Simulation summary

Q: What does r2SCAN give for Li$_6$MgSn$_2$ (P$\bar{3}$m1, #164)?
A: The net spin moment is 0.00 μB per atom.

Task: estimate the r2SCAN+rVV10 result for Tl$_2$NiPdCl$_6$ (Fm$\bar{3}$m, #225).
Answer: net spin moment 0.00 μB per atom